Simulation summary

[r²SCAN] Ni₃RhZn₄ (Pmmm, #47): spectral reflectance R(λ) at 450 nm = 49 %, spectral reflectance R(λ) at 550 nm = 60 %, spectral reflectance R(λ) at 633 nm = 61 %, spectral reflectance R(λ) at 650 nm = 62 %